Simulation summary

bare Ru(0001) slab, surface Ru atom (bonded to 9 Ru, and to O of the adsorbate; 0.1 Å above the adsorbate-free surface's top heavy atom; one of 3 alike) beside intact adsorbed Hf(OtBu)4, surface coverage 0.63 nm⁻² / r2SCAN ΔSCF on r2SCAN+rVV10 geometries (remark: its lab check passed, but had no case like this) / Ru 3d5/2 core-level binding energy relative to E_F (calibrated against one experimental peak): 279.82 eV / binding energy offset of the ruthenium 3d5/2 photoemission peak from the substrate's own peak: -0.17 eV / Ru 3d5/2 BE shift from the substrate line (initial-state part only): -0.09 eV / final-state contribution to the Ru 3d5/2 core-level shift relative to the substrate peak: -0.08 eV
alpha-quartz silicon dioxide, complex of a magnesium-on-silicon substitution and a sodium interstitial (Mg(Si)–Na(i)), most stable configuration of each charge state / DFT-r2SCAN (remark: the supercell may bias an open shell's anisotropy; depends on the cell's size; not checked against measurements) / lowest eigenvalue of the elastic dipole tensor in charge state 0 (positive for lattice expansion): -1.0 eV / second-largest principal component of the elastic dipole tensor for charge state 0 (positive if the defect expands the lattice): 8.0 eV / maximum eigenvalue of the elastic dipole tensor P_ij for q = 0 (positive = expansive): 16.6 eV
gallium(III) arsenide (GaAs) (F-43m, No. 216), Ni in an interstitial site at the As core of the sessile vacancy-type Frank partial, b = 1/3⟨111⟩, line direction ⟨110⟩, stacking fault on (111), lowest-energy core structure found, one defect per 16.0 Å of dislocation line / dielectric-dependent r2SCAN hybrid on r2SCAN geometries (remark: the same calculation in r2SCAN missed its lab check in Si; the clean core has a lower form, which was corrected for; includes the potential of a charged line, which depends on the cell) / defect–dislocation binding energy at midgap E_F, q = +1 at the core and q = 0 in the bulk, positive for attraction: 1.29 eV
reaction SiH3CH3* → CH3* + SiH3* on Si-terminated CoSi2(111) whose surface already holds 1.8 PF3 per nm², supercell area of 1.12 nm² / harmonic transition-state theory on optB88-vdW//rev-vdW-DF2 (remark: the same calculation in rev-vdW-DF2 missed its lab check on clean surfaces' barriers) / log10 of the forward rate coefficient in s⁻¹ at 200 °C: -6.6 / log10 of the forward rate coefficient in s⁻¹ at 300 °C: -3.4 / log10 of the forward rate coefficient in s⁻¹ at 400 °C: -1.2 / log10(k_rev/s⁻¹) at 300 °C, per site at unit coverages: -6.1 / log10 of the reactive sticking probability at 300 °C, assuming no blocking by the layer: -14.7
SiBr2Cl_ads → SiBrCl_ads + Br_ads on silicon-terminated Mo5Si3(110) / optB88-vdW//rev-vdW-DF2 (remark: not checked against measurements) / reaction energy with each species adsorbed separately: -1.00 eV
oxygen vacancy (V_O) in a-SnO2, averaged over 15 O sites, each coordinated by 3 Sn / DFT-HSE06 (remark: a learned potential made the glass; not checked against measurements) / minimum single-hop barrier for vacancy migration, q = +2: 0.77 eV
pristine (-111) facet of m-ZrO2, Si atom (in SiH3; bonded to 3 H, and to O of the surface) of reacted SiH3Cl (split into SiH3 (on O) and Cl (on Zr)), surface coverage 0.75 nm⁻² / r2SCAN on r2SCAN+rVV10 geometries (remark: other products may be lower) / ground-state Bader charge of Si: 2.78 e / Bader charge of Si with the core hole (hole charge included): 2.19 e / screening electrons gained by the adsorbate with the core hole (Bader count, which overstates charge transfer): 0.32
Cl-covered GaN(0001), θ = 0.75 per top Ga atom, one impact of a neutral 25 eV Ar atom, perpendicular incidence, target point 0.1 Å from the highest Ga, line 1.78 Å from Cl lying 1.8 Å above the top and 1.85 Å from Cl lying 1.8 Å above the top, substrate at 0 K / r2SCAN+rVV10 on r2SCAN geometries (remark: not checked against measurements; one trajectory, not a mean) / net energy change of the relaxed slab plus any departed species at rest, relative to the pristine slab and the free projectile: 3.79 eV